1. Ti2N2O [Cmc21]: PBE+U atomic volume 17 Å³ per atom
2. GdFeO3-type BiMnO3: PBE+U formation enthalpy -1.8 eV/atom